1. tetragonal Ga6 Rh1 Sr1 (P4/mmm): r²SCAN hyperbolic spectral bandwidth Δ(ħω) 0.00 eV, ⟨ε2^inter⟩ (800–2500 nm) 41
2. tetragonal Ge1 Mg2 Rh5 Si2 (P4/mbm): r²SCAN hyperbolic spectral bandwidth Δ(ħω) 0.00 eV, ⟨ε2^inter⟩ (800–2500 nm) 33